Simulation summary

1. BaSrZrMnO6 (space group F-43m): mBJ (remark: not the ground state) magnetic moment per atom 0.30 Bohr magnetons per atom
2. cubic Cr3Si (space group No. 223), substitutional Mg on the Si site (Mg(Si)), 1 in 8: DFT-r2SCAN a-axis length 4.499 Å, average distance from the dopant site to its 12 nearest neighbors 2.568 Å, relative change in volume per atom 1.282 %
3. NiCuAl3 (space group R3m), (11-20) surface, 5.5 Å film: DFT-PBEsol work function 4.38 eV
4. Bi2SbGaTe6 (space group Pm), sheet, 1 layer: DFT-HSE06 computed E_g^dir 1.004 eV
5. cubic AuBa2As (space group No. 225): DFT-r2SCAN bulk modulus B_0 39 GPa
6. Ti2CAs (space group R-3m), (11-20) surface, 7.9 Å film: r2SCAN+SOC (remark: doubtful: it includes the strain energy of another functional's geometry) surface energy 1.90 J m⁻²
7. VInO4, slab model of the (001) surface, about 7 Å thick: mTASK electron affinity 3.99 eV
8. tetragonal Al2MnTi(110) surface (space group No. 123), 3.9 Å film: SOGGA (remark: doubtful: it includes the strain energy of another functional's geometry) surface energy 2.06 J m⁻²
9. cubic Al2Ta3C (space group No. 213), substitutional Sc on the Ta site (Sc(Ta)), 1 in 12: DFT-r2SCAN substitution energy 0.10 eV
10. tetragonal Ir8V (space group No. 139): DFT-PBEsol (remark: without LO-TO splitting) highest Γ-point phonon frequency 249 cm-1
11. cubic Mn2TiGe (space group No. 225), substitutional Ta on the Ti site (Ta(Ti)), 1 in 8: DFT-r2SCAN (remark: doubtful) substitution energy 0.71 eV
12. rhombohedral ordered Cd0.25Zn0.75Se0.5Te0.5(11-20) surface (space group No. 160), 8.4 Å film: DFT-HSE06 electron affinity 3.53 eV
13. orthorhombic ordered In0.8Ga0.2Te(010) surface (space group No. 71), 9.2 Å film: HSE12s (remark: doubtful) N(E) within ~0.2 eV of E_F 0.277 states/eV per atom
14. orthorhombic Fe2ScGeC (space group No. 63): DFT-r2SCAN bulk modulus B_0 166 GPa
15. HfZr2Ti4N7 (space group R3m), B substituting for N (site 7 of 7), 14.3% B: DFT (LDA) N(E) within ~0.4 eV of E_F 0.379 states/eV per atom
16. tetragonal MnSr2TeO6 (space group No. 87): DFT-PBEsol (remark: not the ground state) magnetic moment per atom 0.50 Bohr magnetons per atom
17. orthorhombic Pt2B(010) surface (space group No. 58), 11.2 Å film: DFT-r2SCAN work function 5.08 eV
18. Au6Sn2Bi (space group C2/c), (001) surface, 3.5 Å film: DFT-PBEsol surface energy 0.73 J m⁻²
19. trigonal CoSnMgF6(11-20) surface (space group No. 149), 10.6 Å film: WC maximum local spin moment 2.597 μB
20. BaCa6 (space group R-3), (10-10) surface, 9.5 Å film: MS-PBEl computed energy band gap 0.00 eV
21. trigonal MgCa2S3 (space group No. 164): PET-OMat-S (machine-learned potential) (remark: without LO-TO splitting) highest Γ-point phonon frequency 336 cm-1
22. tetragonal CrK2FrO4(100) surface (space group No. 121), 6.4 Å film: DFT-HSE06 computed energy band gap 2.06 eV
23. trigonal MnS2 (space group No. 164): DFT-HSE06 N(E) within ~0.2 eV of E_F 0.098 states/eV per atom, near-E_F spin polarization 99.99 %, maximum local spin moment 3.467 μB [experimental value: MnS2 (pyrite, Pa-3): ordered moment 5 μB (for Mn)]
24. Nb12CuPb3 (space group Fm-3): DFT-HSE06 volume 18.4 A^3/atom